DFT results

Formula  Symmetry  Method  Remark  Total magnetic moment per atom [μB per atom]
Cd3 Mn1 Se4  P-43m, cubic  r²SCAN+rVV10  -  0.00
Ba1 Cd1 Pb1  Pnma, orthorhombic  DFT-PBE  -  0.00
Cl6 Cs2 Fe1  I4/mmm, tetragonal  r²SCAN+rVV10  -  0.44
Ti2CoGa8  P4/mmm  DFT (r2SCAN)  -  0.00
Mn1 Sn4 Te5  Pmn2_1, orthorhombic  DFT (r2SCAN)  -  0.00
Pd2 Si2 Sr1  I4/mmm, tetragonal  DFT-PBEsol  -  0.00
KLiBe2H6  I4/mmm  DFT (r2SCAN)  -  0.00
Ba3Pb5  Cmcm  DFT-PBE  -  0.00
Bi1 Cl1 Mg1 O2  P4mm, tetragonal  r²SCAN+rVV10  -  0.00
rubidium lead trifluoride (RbPbF3)  R3c, rhombohedral  HSE06+D3  -  0.00
lithium trifluoroberyllate (LiBeF3)  P2_12_12_1, orthorhombic  DFT-PBE  -  0.00
NaVSiO5  Cc  DFT (r2SCAN)  -  0.00
Al1 H1 Te1  I2_12_12_1, orthorhombic  DFT (r2SCAN)  -  0.00
B2 Ba1 O6 Pb1  R-3, rhombohedral  DFT (r2SCAN)  -  0.00
Al3 F13 K2 Tl2  P2/m, monoclinic  r²SCAN+rVV10  -  0.00
sodium barium orthovanadate (NaBaVO4)  P3, trigonal  r²SCAN+U  -  0.00
TlCaScF6  F-43m  r²SCAN0  -  0.00
W2C  P-31m  DFT (r2SCAN)  -  0.00
Rh1 Ti3  Fm-3m, cubic  DFT-PBE  -  0.00
Al1 Sc4 Si4 Zr1  Amm2, orthorhombic  DFT-PBE  -  0.00
Ba1 Mn1 Sb2  Imm2, orthorhombic  DFT (r2SCAN)  -  0.00
B1 Ca1 Rh2  P6_222, hexagonal  DFT (r2SCAN)  -  0.00
C1 F2 Mo2  P-3m1, trigonal  r²SCAN+rVV10  -  0.00
Lu2 O1 Se2  Pnma, orthorhombic  r²SCAN+rVV10  -  0.00
RbMnO2  P21/m  r²SCAN+rVV10  -  0.00
CsNbI6  F-43m  r²SCAN+rVV10  -  0.00
SrCu2Sn2  C2/m  DFT (r2SCAN)  -  0.00
O3 Tl2 V1  I4mm, tetragonal  r²SCAN+rVV10  -  0.00
K4Li2Sm3H10  I4/mmm  DFT-PBE  4f moments left out  0.00
Cl2 Mn9 O8  P1, triclinic  DFT (r2SCAN)  -  0.26
nickel monoboride (NiB)  Pbca, orthorhombic  DFT (r2SCAN)  -  0.00
copper magnesium tin selenide (Cu2MgSnSe4)  I-42m, tetragonal  DFT (r2SCAN)  -  0.00